Calculated properties

| Compound | Space group | expt. | Functional | Static k value |
|---|---|---|---|---|
| NaTaOCl4 | C2 | - | r2SCAN+rVV10 | 24 |
| xenotime YPO4 | I41/amd | static permittivity = 8.1 (xenotime, natural mineral) | r2SCAN | 9 |
| tetragonal Na2LiTaS4 | I-42m | - | r2SCAN | 15 |
| rhombohedral Na3(SeO3)F | R3m | - | r2SCAN | 5 |
| orthorhombic KNaLuF5 | C2221 | - | r2SCAN+rVV10 | 8 |
| trigonal ScMgCuAsP | P3m1 | - | r2SCAN | 26 |
| monoclinic ordered CsI1.5Br0.5 | C2/m | - | r2SCAN+rVV10 | 8 |
| cubic Lu2CdSe4 | Fd-3m | - | r2SCAN+rVV10 | 13 |
| tetragonal RbAuP | P41212 | - | r2SCAN+rVV10 | 9 |
| tetragonal lithium tetrafluoroborate | I41/amd | - | r2SCAN | 18 |
| tetragonal lutetium oxybromide | P4/nmm | - | r2SCAN+rVV10 | 14 |
| trigonal HoCu3Cl6 | P31m | - | r2SCAN | 7 |
| rhombohedral rubidium iodate | R3m | - | HSE06 | 8 |
| Na3BN2 | Immm | - | r2SCAN | 9 |
| RbReO4 | I41/a | - | r2SCAN | 5 |
| rhombohedral SrBi2S4 | R-3m | - | r2SCAN+rVV10 | 34 |
| monoclinic cesium ditungstate | P21/c | - | r2SCAN | 12 |
| orthorhombic AgCuSb2S4 | Pmn21 | - | r2SCAN+rVV10 | 23 |
| cubic Ra3BaI8 | Pm-3m | - | r2SCAN+rVV10 | 7 |
| tetragonal sodium hexafluoroarsenate | I4/m | - | r2SCAN | 3 |
| CaGaAlS4 | I-4 | - | r2SCAN | 10 |
| tetragonal lithium tetraiodoaluminate | I-4 | - | r2SCAN+rVV10 | 5 |
| monoclinic lithium tetrafluoroaurate | C2/c | - | r2SCAN | 5 |
| rhombohedral Nd4Ti3O12 | R-3 | - | r2SCAN | 56 |
| trigonal SnGe2Te3 | P3m1 | - | r2SCAN+rVV10 | 122 |
| tetragonal ordered K0.2Na0.8I0.8Cl0.2 | I4/m | - | r2SCAN+rVV10 | 8 |
| orthorhombic rubidium cadmium bromide | Pnma | - | r2SCAN+rVV10 | 7 |
| tetragonal YCuOSe | P4/nmm | - | r2SCAN+rVV10 | 18 |
| monoclinic thallium tetrachloroaurate | C2/m | - | r2SCAN+rVV10 | 8 |
| tetragonal TlBa2AgTe4 | I-42m | - | r2SCAN | 19 |
| KScS2 | R-3m | - | r2SCAN | 13 |
| rhombohedral Cs3LaF6 | R-3 | - | r2SCAN | 10 |